| formula | system | theory | remark | log10 of the desorption rate constant in s⁻¹ (200 °C) | log10 of the desorption rate constant in s⁻¹ (300 °C) | log10 of the desorption rate constant in s⁻¹ (400 °C) |
|---|---|---|---|---|---|---|
| SiHBr3/MoSi2(110) (tetragonal phase, Mo/Si-terminated) | - | detailed balance with unit sticking on optB88-vdW//rev-vdW-DF2 | the same calculation in rev-vdW-DF2 missed its lab check on binding energies | -8.2 | -3.9 | -0.9 |
| tmeda adsorbed on Al/Co-terminated CoAl(110) | tmeda: tetramethylethylenediamine | detailed balance with unit sticking on r2SCAN+rVV10//rev-vdW-DF2 | the same calculation in rev-vdW-DF2 missed its lab check on binding energies; the slab's lower magnetic state isn't used | 4.7 | 7.1 | 8.8 |